adsorbate-free Rh (111) facet, surface Rh atom (bonded to H and 9 Rh; level with the adsorbate-free surface's top heavy atom; one of 2 alike) beside reacted AlHMe2 (split into C2H6Al (on Rh) and H (on Rh)), surface concentration Γ = 1.01 nm⁻²
functional: RPBE ΔSCF on r2SCAN+rVV10 geometries
remark: its lab check passed, but had no case like this; other products may be lower
core-level Rh 3d5/2 binding energy (from the Fermi level, calibrated to one measured line): 306.80 eV
core-level Rh 3d5/2 binding-energy shift (relative to the substrate's own line): -0.42 eV